Relaxed structures from a DFT study of these cases:
- an N vacancy with added Cl near the interface of Si3N4 on the polar faces of Al0.25Ga0.75N
- an N vacancy near the interface of Si3N4 on the polar faces of Al0.25Ga0.75N

They can include metastable forms and reference structures, such as a clean host or a free molecule. Learned potentials proposed many of the starting structures, and made any amorphous part.

A periodic cell (Al20ClGa55H21N145Si50), relaxed in r2SCAN:
292
Lattice="11.4786 0 0 -0.4415 11.4701 0 -0.3003 -0.2072 23.7841" pbc="T T T"
H 7.248 10.323 0.012
N 10.195 1.194 0.468
N 0.04 6.625 0.541
N 9.173 4.401 0.678
N 6.987 1.978 0.765
N 3.831 2.711 0.829
N 0.748 3.515 0.837
N 6.089 5.024 0.76
N 2.124 8.894 0.824
N 10.559 9.675 0.805
N 4.304 11.077 0.773
N 1.635 0.412 0.93
N 3.101 5.803 0.928
N 8.301 7.366 0.911
N 5.241 8.039 0.893
N 7.462 10.42 0.994
Ga 8.736 2.493 1.233
Al 0.403 1.672 1.344
Ga 10.136 7.854 1.323
Al 9.245 10.963 1.297
Ga 6.533 0.28 1.416
Ga 3.357 0.89 1.427
Ga 5.688 3.185 1.389
Ga 2.579 4.096 1.445
Ga 10.95 4.866 1.395
Ga 7.833 5.568 1.437
Al 4.762 6.267 1.437
Ga 1.793 7.046 1.363
Al 0.837 10.184 1.395
Ga 6.982 8.629 1.528
Ga 3.9 9.327 1.482
N 8.783 2.518 3.235
N 9.223 10.937 3.213
N 0.355 1.756 3.253
N 5.661 3.323 3.344
N 10.961 4.847 3.304
N 10.098 7.841 3.281
N 0.857 10.075 3.305
N 6.522 0.211 3.358
N 3.49 0.956 3.369
N 2.576 4.06 3.39
N 7.821 5.548 3.359
N 4.821 6.331 3.358
N 1.735 7.113 3.356
N 6.941 8.613 3.436
N 3.895 9.321 3.404
Ga 1.682 0.448 3.898
Ga 10.093 1.246 3.917
Ga 6.994 2.016 3.924
Ga 0.805 3.519 3.949
Ga 9.197 4.286 3.938
Al 3.041 5.832 3.914
Ga 10.542 9.65 3.912
Ga 7.447 10.436 3.948
Ga 3.902 2.756 3.973
Al 6.082 5.058 3.962
Ga -0.032 6.611 3.977
Ga 8.324 7.344 3.964
Al 5.21 8.081 4.003
Al 2.136 8.858 3.977
Ga 4.341 11.144 4.022
N 6.099 5.048 5.848
N 2.999 5.854 5.838
N 1.693 0.472 5.862
N 10.091 1.241 5.861
N 6.985 1.963 5.892
N 3.896 2.759 5.911
N 0.776 3.552 5.898
N 9.247 4.304 5.886
N -0.029 6.564 5.929
N 8.322 7.364 5.902
N 5.182 8.137 5.883
N 2.164 8.858 5.873
N 10.527 9.655 5.864
N 7.409 10.462 5.894
N 4.366 11.133 5.971
Al 6.543 0.219 6.525
Ga 3.453 0.972 6.543
Ga 0.378 1.744 6.529
Ga 8.758 2.501 6.505
Ga 5.667 3.263 6.527
Ga 2.571 4.059 6.505
Al 10.98 4.803 6.495
Ga 7.866 5.555 6.479
Ga 4.772 6.328 6.512
Al 1.726 7.11 6.477
Ga 10.105 7.871 6.504
Ga 6.964 8.659 6.49
Al 3.884 9.375 6.521
Ga 0.836 10.156 6.511
Ga 9.194 10.936 6.502
N 6.537 0.226 8.426
N 8.756 2.511 8.447
N 10.988 4.793 8.39
N 7.817 5.546 8.42
N 1.736 7.121 8.371
N 6.927 8.647 8.437
N 3.904 9.344 8.412
N 9.184 10.952 8.433
N 3.43 1.02 8.494
N 0.411 1.717 8.486
N 5.633 3.292 8.485
N 2.619 4.025 8.462
N 4.829 6.33 8.474
N 10.09 7.892 8.454
N 0.849 10.216 8.464
Ga 9.201 4.31 9.013
Al 6.097 5.035 9.046
Ga -0.014 6.588 8.963
Ga 8.268 7.358 8.954
Al 5.202 8.112 9.031
Al 1.72 0.479 9.125
Ga 10.093 1.244 9.112
Ga 6.982 2.002 9.097
Al 3.899 2.768 9.091
Ga 0.85 3.522 9.097
Ga 3.024 5.829 9.083
Ga 2.128 8.899 9.139
Ga 10.544 9.744 9.065
Ga 7.433 10.432 9.102
Ga 4.31 11.153 9.063
N 9.207 4.324 10.948
N 6.128 5.012 10.949
N 0.002 6.639 10.925
N 8.3 7.37 10.897
N 5.186 8.112 10.925
N 1.698 0.522 11.005
N 10.096 1.32 11.045
N 3.907 2.79 10.988
N 2.965 5.87 11.034
N 10.486 9.733 10.994
N 4.269 11.075 10.996
N 7.047 1.992 11.069
N 0.834 3.537 11.076
N 2.116 8.878 11.116
N 7.448 10.427 11.056
Ga 10.095 7.919 11.158
Ga 10.987 4.863 11.489
Ga 7.866 5.607 11.537
Ga 6.964 8.636 11.54
Ga 6.479 0.172 11.625
Al 0.379 1.738 11.634
Al 8.802 2.569 11.59
Ga 5.667 3.224 11.631
Ga 4.782 6.291 11.557
Al 3.883 9.313 11.608
Ga 3.456 0.979 11.687
Al 1.69 7.126 11.659
Ga 2.607 4.069 11.768
Ga 0.748 10.293 11.939
Ga 9.2 11.063 11.883
H -0.356 11.078 12.925
H 0.359 1.829 13.204
H 3.608 1.118 13.261
N 6.013 -0.019 13.444
N 8.961 2.985 13.391
N 6.918 8.274 13.447
N 10.848 5.23 13.454
N 8.181 5.814 13.466
N 5.01 6.098 13.464
N 1.541 7.096 13.584
Cl 10.151 8.279 13.566
N 4.078 8.703 13.579
N 8.906 0.097 13.662
N 5.558 3.137 13.723
N 2.938 4.269 13.66
H -0.005 4.484 13.876
H 4.313 9.65 13.935
N 1.642 9.768 13.92
H 6.533 3.366 13.951
Si 9.194 4.566 13.958
Si 8.161 7.355 14.107
Si 5.431 7.618 14.061
Si 4.543 4.635 14.21
H 0.437 2.676 14.267
Si 0.101 6.623 14.269
Si 2.464 8.36 14.383
Si 6.975 11.205 14.432
Si 5.607 1.323 14.475
Si 8.843 1.655 14.489
N 0.533 3.417 14.997
N 7.245 1.4 15.148
Si 2.172 3.865 15.124
Si 0.899 10.576 15.137
N 1.487 0.79 15.377
N 9.236 4.353 15.619
N 10.686 10.563 15.592
N 10.076 1.815 15.748
N 3.359 2.712 15.711
N 8.461 7.824 15.739
N 4.643 0.452 15.796
N 5.705 7.642 15.768
N 6.596 10.184 15.766
N 4.703 4.814 15.943
N -0.345 6.75 15.917
Si 10.611 3.415 16.039
Si -0.16 0.739 16.11
Si 2.989 1.15 16.147
N 2.837 8 16.062
H 9.11 5.136 16.245
N 1.948 5.231 16.259
Si 7.027 8.62 16.312
Si 4.53 3.318 16.841
Si 9.826 7.574 16.79
Si 4.401 7.903 16.793
N 1.337 10.043 16.815
Si 5.279 10.861 16.77
H 6.425 2.058 16.922
Si 3.455 5.38 17.059
Si 0.516 5.673 17.082
Si -0.318 10.184 17.201
N 4.282 9.554 17.411
N 11.071 4.158 17.495
Si 2.545 9.155 17.49
N 5.7 2.357 17.587
H 6.828 6.028 17.688
N 2.572 1.343 17.797
N 10.341 8.884 17.823
N -0.158 0.303 17.877
N 6.866 0.11 18.038
N 9.414 6.41 17.955
N 4.088 6.666 17.978
N 7.1 8.759 18.018
N 3.488 3.989 18.056
H 1.991 0.618 18.19
H 8.751 2.107 18.486
N 0.62 6.701 18.481
Si 7.933 5.971 18.656
Si 7.379 10.352 18.748
Si 2.663 2.718 18.796
Si 10.056 3.849 18.937
Si 5.923 1.262 19.009
N 9.623 2.175 19.007
N 8.357 4.409 19.205
N 2.125 8.818 19.219
Si 10.361 0.66 19.288
Si 10.573 6.483 19.257
N 8.984 10.64 19.382
Si 10.118 9.273 19.521
Si 6.506 8.113 19.584
Si 4.289 6.253 19.697
N 4.98 -0.077 19.813
N 1.293 3.01 19.832
Si 1.623 7.244 19.828
N 3.806 2.292 19.982
N 5.436 4.883 20.026
N 10.925 4.946 19.954
N 7.505 6.847 20.102
N 4.903 7.906 20.142
N 6.4 2.456 20.237
N 2.58 5.836 20.155
N 9.906 7.746 20.191
N 6.64 9.742 20.18
Si 7.111 4.022 20.301
N 2.143 0.3 20.373
Si 1.129 4.631 20.487
N -0.02 9.867 20.472
Si 1.726 10.045 20.451
Si 3.775 0.732 20.65
Si 4.896 3.352 20.614
Si 4.785 9.726 20.666
Si 1.126 1.577 20.915
N 10.988 0.915 21.008
H -0.379 10.687 20.98
Si 8.694 7.355 21.335
N 0.713 7.351 21.434
H 0.178 8.219 21.391
N 3.144 9.863 21.544
Si 7.263 10.083 21.778
N 8.368 0.27 22.015
N 7.349 4.307 22.037
N 0.776 4.816 22.195
N 9.547 6.014 22.224
N 8.205 8.731 22.18
H 7.563 0.815 22.349
N 4.074 0.935 22.328
N 4.507 3.639 22.267
N 5.535 10.141 22.268
Si 9.806 1.244 22.375
N 1.666 2.284 22.398
N 10.106 3.024 22.376
H 5.475 6.133 22.386
Si -0.162 6.228 22.513
Si 8.957 4.391 22.691
Si 5.764 4.743 22.792
Si 4.053 10.823 22.812
Si 3.422 2.405 22.895
Si 0.367 3.335 22.9
H 1.902 8.666 23.587
H 10.204 9.441 23.565
H 7.943 7.32 23.684
H 4.969 7.89 23.656

A periodic cell (Al20ClGa55H21N145Si50), relaxed in r2SCAN:
292
Lattice="11.4786 0 0 -0.4415 11.4701 0 -0.3003 -0.2072 23.7841" pbc="T T T"
H 7.274 10.335 0.017
N 10.203 1.198 0.468
N 0.047 6.631 0.538
N 9.18 4.408 0.674
N 6.995 1.985 0.773
N 3.832 2.716 0.829
N 0.751 3.521 0.835
N 6.096 5.03 0.756
N 2.135 8.9 0.826
N 10.573 9.683 0.809
N 4.309 11.081 0.782
N 1.644 0.418 0.936
N 3.109 5.81 0.931
N 8.313 7.375 0.911
N 5.254 8.046 0.895
N 7.476 10.429 1.002
Ga 8.747 2.501 1.227
Al 0.413 1.68 1.343
Ga 10.149 7.861 1.32
Al 9.259 10.971 1.3
Ga 6.541 0.285 1.413
Ga 3.366 0.898 1.43
Ga 5.691 3.194 1.382
Ga 2.584 4.103 1.443
Ga 10.957 4.876 1.391
Ga 7.841 5.576 1.431
Al 4.773 6.273 1.432
Ga 1.8 7.053 1.361
Al 0.851 10.19 1.399
Ga 6.995 8.637 1.529
Ga 3.911 9.33 1.484
N 8.804 2.53 3.233
N 9.244 10.948 3.217
N 0.375 1.766 3.257
N 5.673 3.337 3.341
N 10.98 4.859 3.303
N 10.119 7.853 3.281
N 0.88 10.085 3.311
N 6.539 0.221 3.36
N 3.505 0.966 3.373
N 2.591 4.07 3.392
N 7.839 5.561 3.356
N 4.838 6.341 3.355
N 1.753 7.123 3.36
N 6.963 8.624 3.439
N 3.913 9.329 3.407
Ga 1.7 0.457 3.904
Ga 10.113 1.259 3.916
Ga 7.011 2.032 3.908
Ga 9.216 4.3 3.934
Al 3.06 5.841 3.911
Ga 10.566 9.661 3.91
Ga 7.469 10.449 3.946
Ga 3.917 2.766 3.973
Ga 0.821 3.53 3.95
Al 6.1 5.071 3.958
Ga -0.013 6.622 3.978
Ga 8.349 7.356 3.961
Al 5.23 8.089 3.998
Al 2.157 8.866 3.984
Ga 4.356 11.153 4.017
N 6.125 5.067 5.845
N 3.026 5.863 5.84
N 1.716 0.479 5.876
N 10.12 1.259 5.863
N 7.008 1.988 5.875
N 3.917 2.768 5.915
N 0.798 3.565 5.905
N 9.275 4.324 5.885
N -0.002 6.58 5.934
N 8.36 7.383 5.903
N 5.211 8.149 5.877
N 2.194 8.868 5.886
N 10.565 9.671 5.862
N 7.442 10.482 5.898
N 4.386 11.144 5.966
Al 6.56 0.247 6.496
Ga 3.478 0.982 6.549
Ga 0.407 1.758 6.536
Ga 8.781 2.522 6.489
Ga 5.689 3.282 6.518
Ga 2.595 4.07 6.508
Al 11.007 4.822 6.502
Ga 7.893 5.576 6.477
Ga 4.799 6.345 6.513
Al 1.754 7.115 6.481
Ga 10.142 7.896 6.511
Ga 6.992 8.67 6.476
Al 3.922 9.384 6.521
Ga 0.866 10.163 6.526
Ga 9.239 10.949 6.494
N 6.544 0.271 8.388
N 8.782 2.538 8.429
N 11.024 4.819 8.4
N 7.852 5.582 8.417
N 1.771 7.122 8.376
N 6.968 8.67 8.42
N 3.963 9.349 8.418
N 9.251 10.967 8.433
N 3.454 1.022 8.509
N 0.446 1.725 8.504
N 5.654 3.318 8.473
N 2.642 4.03 8.468
N 4.861 6.353 8.476
N 10.147 7.941 8.468
N 0.898 10.211 8.498
Ga 8.329 7.398 8.949
Ga 9.23 4.338 9.006
Al 6.129 5.059 9.042
Ga 0.014 6.619 8.993
Ga 7.456 10.483 8.994
Al 1.75 0.48 9.144
Ga 10.112 1.279 9.093
Ga 7.005 2.038 9.078
Al 3.927 2.776 9.091
Ga 0.874 3.537 9.109
Ga 3.063 5.83 9.086
Al 5.264 8.12 9.052
Ga 2.202 8.881 9.12
Ga 10.596 9.764 9.121
Ga 4.343 11.161 9.067
N 9.235 4.36 10.932
N 6.16 5.031 10.934
N 0.042 6.675 10.946
N 8.369 7.44 10.869
N 7.464 10.547 10.904
N 10.095 1.354 11.032
N 7.068 2.041 11.043
N 3.925 2.776 10.982
N 3.011 5.848 11.03
N 5.299 8.112 10.968
N 4.305 11.069 11.01
N 1.704 0.47 11.056
N 0.839 3.521 11.103
N 2.248 8.821 11.105
N 10.592 9.814 11.137
Ga 10.138 7.955 11.329
Ga 11.005 4.889 11.507
Ga 7.897 5.666 11.501
Ga 7.083 8.76 11.492
Ga 6.499 0.241 11.567
Al 0.379 1.728 11.631
Al 8.812 2.629 11.6
Ga 5.684 3.251 11.645
Ga 4.825 6.279 11.593
Ga 3.49 0.982 11.714
Al 1.751 7.08 11.686
Al 4.007 9.289 11.669
Ga 9.132 11.09 11.738
Ga 2.623 4.051 11.768
Ga 0.999 10.149 11.843
H 0.264 1.521 13.206
H 3.581 1.024 13.268
N 7.657 9.066 13.286
N 6.275 -0.034 13.42
N 8.928 3.032 13.401
N 10.847 5.251 13.444
N 8.203 5.972 13.371
N 4.894 5.949 13.479
N 1.602 7.066 13.593
Cl 10.359 8.279 13.627
N 4.15 8.617 13.641
N 5.538 3.066 13.676
N 2.879 4.147 13.653
N 9.005 0.107 13.779
N 1.614 9.798 13.839
H -0.037 4.494 13.868
Si 9.134 4.671 13.92
H 6.489 3.333 13.96
Si 7.722 7.489 14.053
H 4.418 9.518 14.069
Si 7.122 10.511 14.103
Si 4.489 4.477 14.219
Si 0.097 6.665 14.248
Si 5.455 7.335 14.243
H 0.375 2.644 14.278
H 9.365 11.151 14.285
Si 2.478 8.349 14.367
Si 5.827 1.227 14.533
Si 8.714 1.747 14.601
N 0.485 3.386 14.985
Si 2.125 3.819 15.131
Si 0.904 10.604 15.11
N 7.221 1.678 15.326
N 1.522 0.803 15.369
N 10.666 10.653 15.505
N 9.201 4.422 15.58
N 4.685 0.41 15.731
N 3.351 2.709 15.729
N 8.375 7.795 15.696
N 6.588 10.087 15.717
N 10.049 1.842 15.772
N 4.685 4.781 15.95
N -0.358 6.738 15.908
N 5.619 7.557 15.945
Si 10.55 3.457 16.014
Si -0.132 0.818 16.12
Si 3.046 1.136 16.127
N 2.773 8.034 16.071
N 1.918 5.201 16.248
H 9.047 5.173 16.237
Si 6.979 8.532 16.382
Si 9.754 7.544 16.718
Si 5.302 10.833 16.72
N 1.255 10.027 16.76
H 6.409 2.071 16.906
Si 4.525 3.301 16.866
Si 4.303 7.91 16.875
Si 3.42 5.345 17.058
Si 0.489 5.682 17.063
Si -0.406 10.193 17.128
N 4.227 9.585 17.418
N 11.031 4.169 17.476
Si 2.48 9.194 17.479
N 5.668 2.313 17.601
H 6.779 6.025 17.721
N -0.184 0.301 17.847
N 2.614 1.298 17.789
N 10.264 8.891 17.752
N 9.373 6.411 17.934
N 6.855 0.067 18.017
N 3.975 6.645 18.008
N 3.462 3.967 18.07
N 7.085 8.734 18.062
H 2.052 0.557 18.18
H 8.777 2.093 18.402
N 0.595 6.708 18.467
Si 7.905 5.967 18.662
Si 2.649 2.686 18.796
Si 7.363 10.331 18.757
Si 10.034 3.845 18.924
Si 5.922 1.231 18.993
N 9.602 2.169 18.997
N 8.336 4.402 19.197
Si 10.545 6.48 19.226
N 2.09 8.828 19.204
Si 10.342 0.658 19.277
N 8.97 10.637 19.368
Si 10.099 9.266 19.473
Si 6.486 8.095 19.616
Si 4.245 6.232 19.708
N 4.974 -0.081 19.825
N 1.262 2.995 19.813
Si 1.593 7.242 19.814
N 10.903 4.946 19.938
N 3.763 2.29 20.017
N 5.411 4.872 20.026
N 7.49 6.832 20.126
N 4.876 7.891 20.147
N 6.381 2.44 20.232
N 2.537 5.825 20.17
N 9.888 7.747 20.161
N 6.623 9.733 20.196
Si 7.097 4.003 20.295
N 2.128 0.294 20.375
N -0.045 9.866 20.436
Si 1.701 10.042 20.447
Si 1.105 4.624 20.472
Si 4.88 3.338 20.612
Si 3.763 0.722 20.659
Si 4.769 9.723 20.67
Si 1.112 1.575 20.909
H -0.416 10.678 20.948
N 10.972 0.914 20.998
Si 8.693 7.357 21.329
N 0.692 7.362 21.427
H 0.144 8.222 21.377
N 3.126 9.861 21.543
Si 7.252 10.077 21.787
N 8.357 0.267 22.019
N 7.346 4.296 22.031
N 0.758 4.814 22.186
N 9.544 6.02 22.221
N 8.205 8.731 22.183
H 7.55 0.821 22.329
N 4.06 0.926 22.339
N 4.509 3.631 22.272
N 5.521 10.128 22.279
Si 9.799 1.243 22.368
N 1.655 2.284 22.393
N 10.1 3.022 22.374
H 5.473 6.13 22.38
Si -0.166 6.232 22.505
Si 8.955 4.393 22.681
Si 5.764 4.74 22.785
Si 4.042 10.818 22.818
Si 3.415 2.404 22.892
Si 0.36 3.336 22.896
H 1.912 8.673 23.589
H 10.222 9.452 23.568
H 7.956 7.335 23.684
H 4.985 7.904 23.659

A periodic cell (Al20ClGa55H21N145Si50, charge +2), relaxed in HSE06:
292
Lattice="11.4786 0 0 -0.4415 11.4701 0 -0.3003 -0.2072 23.7841" pbc="T T T"
H 7.3 10.316 0.025
N 10.196 1.201 0.474
N 0.037 6.634 0.539
N 9.173 4.411 0.681
N 6.991 1.984 0.798
N 3.831 2.717 0.833
N 0.748 3.524 0.841
N 6.087 5.029 0.764
N 2.124 8.903 0.848
N 10.564 9.683 0.831
N 4.304 11.081 0.773
N 8.307 7.375 0.924
N 5.246 8.045 0.916
N 1.637 0.419 0.962
N 3.099 5.81 0.969
N 7.472 10.423 1.012
Ga 8.741 2.501 1.241
Ga 10.14 7.862 1.337
Al 9.253 10.971 1.32
Ga 6.539 0.278 1.418
Ga 3.364 0.897 1.435
Al 0.405 1.681 1.355
Ga 5.687 3.194 1.395
Ga 10.951 4.875 1.397
Ga 7.832 5.577 1.441
Ga 1.788 7.055 1.373
Al 0.84 10.192 1.423
Ga 2.579 4.097 1.455
Al 4.764 6.273 1.452
Ga 6.988 8.633 1.547
Ga 3.903 9.332 1.493
N 9.231 10.942 3.24
N 0.359 1.763 3.271
N 8.794 2.522 3.251
N 10.967 4.854 3.312
N 10.105 7.846 3.301
N 0.863 10.081 3.334
N 6.53 0.211 3.368
N 3.499 0.961 3.381
N 5.666 3.327 3.355
N 2.579 4.058 3.403
N 7.83 5.554 3.369
N 4.831 6.334 3.374
N 1.734 7.117 3.375
N 3.902 9.327 3.419
N 6.953 8.617 3.458
Ga 1.691 0.455 3.899
Ga 10.1 1.251 3.93
Ga 7.001 2.019 3.916
Ga 9.205 4.291 3.941
Al 3.047 5.833 3.905
Ga 10.55 9.652 3.926
Ga 3.908 2.76 3.978
Ga 0.808 3.526 3.953
Al 6.092 5.06 3.967
Ga -0.03 6.614 3.988
Ga 8.335 7.346 3.975
Al 5.218 8.083 4.006
Al 2.145 8.86 3.986
Ga 7.455 10.442 3.957
Ga 4.349 11.149 4.025
N 3.009 5.847 5.841
N 1.703 0.473 5.88
N 10.103 1.24 5.887
N 6.995 1.967 5.897
N 3.904 2.758 5.925
N 0.783 3.55 5.915
N 9.258 4.307 5.899
N 6.114 5.048 5.858
N 8.343 7.368 5.926
N 5.197 8.135 5.892
N 2.175 8.859 5.892
N 10.541 9.657 5.891
N 7.425 10.464 5.915
N -0.026 6.567 5.954
N 4.375 11.137 5.983
Al 6.552 0.224 6.516
Ga 3.462 0.973 6.544
Ga 0.393 1.744 6.534
Ga 8.765 2.506 6.496
Ga 5.676 3.264 6.519
Ga 2.579 4.057 6.5
Al 10.99 4.801 6.502
Ga 7.878 5.558 6.479
Ga 4.782 6.325 6.498
Al 1.739 7.101 6.466
Ga 10.121 7.88 6.524
Ga 6.976 8.657 6.481
Al 3.903 9.374 6.508
Ga 0.85 10.16 6.512
Ga 9.209 10.934 6.512
N 6.546 0.228 8.43
N 11.004 4.787 8.411
N 7.835 5.554 8.43
N 1.753 7.103 8.367
N 6.944 8.641 8.439
N 3.932 9.34 8.409
N 3.437 1.013 8.516
N 0.427 1.705 8.517
N 8.763 2.516 8.45
N 5.643 3.291 8.488
N 2.624 4.014 8.472
N 4.841 6.321 8.47
N 10.117 7.918 8.515
N 0.874 10.209 8.494
N 9.206 10.941 8.472
Ga 9.211 4.314 9.005
Al 6.111 5.035 9.035
Ga 0.006 6.583 8.959
Ga 8.284 7.362 8.956
Al 5.223 8.097 9.009
Ga 4.321 11.148 9.043
Al 1.737 0.471 9.143
Ga 10.096 1.258 9.083
Ga 6.989 2.008 9.08
Al 3.911 2.765 9.085
Ga 0.864 3.512 9.104
Ga 3.043 5.813 9.067
Ga 2.167 8.868 9.079
Ga 10.583 9.762 9.095
Ga 7.428 10.423 9.062
N 6.145 5.01 10.945
N 0.018 6.637 10.928
N 8.335 7.389 10.906
N 5.215 8.09 10.91
N 10.079 1.312 11.037
N 3.915 2.774 10.993
N 9.219 4.329 10.95
N 2.982 5.84 11.023
N 7.434 10.413 11.042
N 4.275 11.059 10.993
N 1.703 0.464 11.078
N 7.053 1.989 11.065
N 0.834 3.502 11.116
N 2.184 8.813 11.067
N 10.571 9.787 11.139
Ga 10.126 7.926 11.174
Ga 10.997 4.859 11.486
Ga 7.879 5.615 11.525
Ga 4.793 6.275 11.546
Ga 6.972 8.61 11.54
Ga 6.47 0.179 11.59
Al 0.365 1.714 11.633
Al 8.798 2.588 11.567
Ga 5.679 3.232 11.622
Al 1.713 7.077 11.644
Al 3.934 9.285 11.57
Ga 3.494 0.98 11.689
Ga 9.127 11.056 11.71
Ga 2.619 4.055 11.767
Ga 0.963 10.141 11.823
H 0.24 1.506 13.211
H 3.747 1.134 13.283
N 6.087 0.012 13.424
N 8.972 2.971 13.38
N 6.896 8.271 13.446
N 10.851 5.221 13.452
N 8.168 5.801 13.459
N 4.993 6.109 13.457
N 4.042 8.736 13.549
N 1.51 7.124 13.559
Cl 10.116 8.239 13.576
N 5.558 3.148 13.722
N 2.931 4.278 13.652
N 9.013 0.022 13.799
N 1.519 9.81 13.81
H -0.009 4.472 13.869
Si 9.199 4.567 13.938
H 4.292 9.672 13.914
H 6.525 3.388 13.96
Si 8.117 7.33 14.119
Si 5.396 7.631 14.051
Si 4.529 4.647 14.213
H 0.44 2.625 14.305
Si 0.092 6.615 14.272
Si 2.416 8.399 14.332
Si 5.575 1.35 14.44
H 9.314 11.021 14.361
Si 6.947 11.219 14.494
Si 8.835 1.739 14.561
N 0.534 3.397 14.978
N 7.249 1.414 15.127
Si 2.17 3.88 15.119
Si 0.881 10.607 15.118
N 1.507 0.805 15.381
N 10.656 10.643 15.537
N 9.228 4.34 15.597
N 3.361 2.732 15.698
N 8.424 7.815 15.739
N 4.646 0.467 15.764
N 10.09 1.836 15.767
N 5.666 7.669 15.753
N 6.587 10.193 15.788
N 4.681 4.835 15.94
N -0.373 6.748 15.905
Si 10.617 3.443 16.04
N 2.8 8.053 16.007
Si 3.01 1.175 16.149
Si -0.116 0.798 16.153
H 9.055 5.103 16.237
N 1.92 5.249 16.235
Si 6.996 8.614 16.325
N 1.269 10.013 16.747
Si 4.516 3.343 16.843
Si 9.795 7.558 16.788
Si 4.356 7.933 16.769
Si 5.258 10.881 16.79
H 6.407 2.071 16.937
Si 3.424 5.396 17.051
Si 0.494 5.692 17.082
Si -0.378 10.192 17.162
N 4.231 9.582 17.379
N 11.068 4.179 17.488
Si 2.498 9.171 17.466
N 5.668 2.361 17.58
H 6.815 6.042 17.695
N 2.568 1.359 17.785
N 10.282 8.9 17.784
N -0.161 0.305 17.865
N 6.825 0.128 18.037
N 3.464 4.007 18.046
N 9.401 6.401 17.953
N 4.033 6.701 17.953
N 7.066 8.773 18.019
H 2.023 0.621 18.202
N 0.597 6.732 18.461
H 8.703 2.133 18.6
Si 7.919 5.979 18.668
Si 7.348 10.371 18.747
Si 2.665 2.727 18.802
Si 10.049 3.869 18.939
Si 5.871 1.287 19.023
N 9.638 2.194 18.986
N 8.351 4.419 19.212
N 2.095 8.843 19.188
Si 10.354 0.674 19.295
Si 10.563 6.497 19.26
N 8.965 10.663 19.351
Si 10.091 9.29 19.5
Si 6.49 8.123 19.59
Si 4.267 6.272 19.683
N 4.964 -0.077 19.81
N 1.307 3.028 19.839
Si 1.6 7.263 19.811
N 3.838 2.278 19.948
N 10.931 4.961 19.944
N 5.416 4.899 20.018
N 2.559 5.857 20.135
N 7.49 6.857 20.104
N 4.881 7.921 20.121
N 6.396 2.479 20.232
N 9.881 7.766 20.172
N 6.628 9.753 20.179
Si 7.1 4.045 20.31
N 2.128 0.32 20.356
N -0.038 9.887 20.432
Si 1.708 10.065 20.432
Si 1.13 4.652 20.49
Si 4.89 3.363 20.616
Si 3.762 0.725 20.656
Si 4.77 9.74 20.662
Si 1.119 1.594 20.919
N 10.982 0.926 21.005
H -0.397 10.698 20.951
Si 8.682 7.368 21.334
N 0.684 7.359 21.401
H 0.14 8.22 21.353
N 3.127 9.889 21.522
Si 7.25 10.091 21.779
N 8.365 0.274 22.021
N 7.339 4.324 22.039
N 0.769 4.828 22.194
N 9.54 6.026 22.215
N 8.188 8.739 22.177
H 7.559 0.828 22.327
N 4.058 0.942 22.329
N 4.495 3.644 22.264
N 5.518 10.146 22.258
Si 9.802 1.25 22.389
N 1.659 2.294 22.401
N 10.102 3.031 22.383
H 5.449 6.135 22.387
Si -0.174 6.236 22.507
Si 8.951 4.401 22.695
Si 5.752 4.75 22.796
Si 4.043 10.831 22.811
Si 3.414 2.412 22.9
Si 0.36 3.346 22.904
H 1.893 8.685 23.612
H 10.218 9.459 23.593
H 7.952 7.333 23.7
H 4.978 7.891 23.681
